Calculated properties

| Formula | Space group | System | Method | Remark | ¹⁷O quadrupole coupling constant [MHz] | Spin-up minus spin-down electron count in the atom's Voronoi cell [electrons] |
|---|---|---|---|---|---|---|
| α-quartz SiO2 | P3221 | zirconium–vacancy complex (ZrSi–VO), charge +1, spin 1/2, about C1 symmetry, nucleus: O with 2 Si at 1.60 to 1.61 Å, 3.83 Å from the atom with the most spin | r2SCAN on HSE06 geometries | this charge is never the stable one | -5.08 | 0.004 |
| monoclinic HfO2 | P21/c | iron interstitial defect (Fe(i)), charge +2, spin 2, about Ci symmetry, nucleus: O with 1 Fe at 1.94 Å and 3 Hf at 2.16 to 2.21 Å, 1.94 Å from the atom with the most spin, mean of 2 alike | r2SCAN on HSE06 geometries | - | 1.82 | 0.115 |